First-principles data

At the DD-r²SCAN + one-dimensional multiphonon theory with HSE06 coupling level, Sn_Y in cubic Y2O3 [Ia-3] (Y sublattice position coordinated by 6 O atoms, mean separation 2.28 Å, total spin magnetization 1 μB (charge state -2), 0 μB (charge state -3)) (remark: one charge is never the lowest (negative U); depends on where the coupling is taken; such values missed their lab check badly, and real capture can be far faster) shows an electron trapping cross-section at 300 K, direct multiphonon mechanism, trap charge -2 before capture of 3.2e-21 cm². According to HISS + one-dimensional multiphonon theory with HSE06 coupling, W on Hf's site next to interstitial H in monoclinic HfO2 [P21/c] (net spin 2 μB at charge -1 and 1 μB at charge -2, in a metastable form at charge -2) (remark: such values missed their lab check badly, and real capture can be far faster) has an electron trapping cross-section at 300 K, direct multiphonon mechanism, trap charge -1 before capture of 1.4e-20 cm². At the HSE06 + one-dimensional multiphonon theory level, the V_N–B_Ga center in GaN (gallium nitride) (N↑ − N↓ equivalent to 1 μB at q = +2 and 0 μB at q = +1, higher-lying local minimum at q = +1) (remark: one charge is never the lowest (negative U); other routes probably dominate; such values missed their lab check badly, and real capture can be far faster) shows an electron trapping cross-section at 300 K, direct multiphonon mechanism, trap charge +2 before capture of 5.1e-19 cm², an electron trapping cross-section at 150 K, direct multiphonon mechanism, trap charge +2 before capture of 2.2e-20 cm², an electron trapping cross-section at 450 K, direct multiphonon mechanism, trap charge +2 before capture of 6.9e-18 cm², a C_n (300 K, direct multiphonon capture, defect charge q = +2 before capture) of 1.3e-11 cm³/s and an E_σ for electron capture near 300 K, initial charge state q = +2 of 0.15 eV. At the HSE06 + one-dimensional multiphonon theory level, Cr_Ti in rutile (TiO2) (net magnetization 2 μB (q = 0), 3 μB (q = -1)) (remark: depends on the cell's size; depends on where the coupling is taken; such values missed their lab check badly, and real capture can be far faster) shows an electron trapping cross-section at 300 K, direct multiphonon mechanism, trap charge 0 before capture of 3.1e-19 cm², an electron trapping cross-section at 150 K, direct multiphonon mechanism, trap charge 0 before capture of 7.1e-20 cm², an electron trapping cross-section at 450 K, direct multiphonon mechanism, trap charge 0 before capture of 1.2e-18 cm², a C_n (300 K, direct multiphonon capture, defect charge q = 0 before capture) of 3.8e-12 cm³/s and an E_σ for electron capture near 300 K, initial charge state q = 0 of 0.08 eV. At the HISS + one-dimensional multiphonon theory with HSE06 coupling level, Mn_Al in rhombohedral LaAlO3 [R-3c] (net magnetization 3 μB (q = +1), 4 μB (q = 0)) (remark: a lower electronic state was found; the carrier changes its orbital on the way; such values missed their lab check badly, and real capture can be far faster) shows a direct multiphonon-emission cross section for valence-band hole capture at 300 K, q = 0 of 1.8e-19 cm². According to HISS + one-dimensional multiphonon theory with HSE06 coupling, Zn_Sn in tetragonal rutile SnO2 (net magnetization 3 μB (q = +1), 2 μB (q = 0)) (remark: the same atoms are lower as another defect; from an extrapolated curve; other routes probably dominate; such values missed their lab check badly, and real capture can be far faster) has an electron trapping cross-section at 300 K, direct multiphonon mechanism, trap charge +1 before capture of 8.5e-21 cm². At the HSE06 + one-dimensional multiphonon theory level, C_N in c-BN (net magnetization 0 μB (q = +1), 1 μB (q = 0)) (remark: from an extrapolated curve; near or past the s-wave limit, so it only shows fast capture; such values missed their lab check badly, and real capture can be far faster) shows a direct multiphonon-emission cross section for valence-band hole capture at 300 K, q = 0 of 2.2e-14 cm², a direct multiphonon-emission cross section for valence-band hole capture at 150 K, q = 0 of 3.1e-14 cm², a direct multiphonon-emission cross section for valence-band hole capture at 450 K, q = 0 of 1.8e-14 cm², a hole capture coefficient C_p at 300 K by direct multiphonon capture, initial charge state 0 of 2.6e-07 cm³/s and a local Arrhenius activation energy of the cross-section for capturing a hole at charge 0, near 300 K of -0.01 eV. At the HSE06 + one-dimensional multiphonon theory level, interstitial N in HfZrO4 [Pc] (net spin 1 μB at charge +2 and 0 μB at charge +1, in a metastable form at charge +1) (remark: the host also self-traps holes; from an extrapolated curve; such values missed their lab check badly, and real capture can be far faster) shows a direct multiphonon-emission cross section for valence-band hole capture at 300 K, q = +1 of 6e-16 cm², a direct multiphonon-emission cross section for valence-band hole capture at 150 K, q = +1 of 2e-16 cm², a direct multiphonon-emission cross section for valence-band hole capture at 450 K, q = +1 of 9e-16 cm², a hole capture coefficient C_p at 300 K by direct multiphonon capture, initial charge state +1 of 4.4e-09 cm³/s and a local Arrhenius activation energy of the cross-section for capturing a hole at charge +1, near 300 K of 0.03 eV.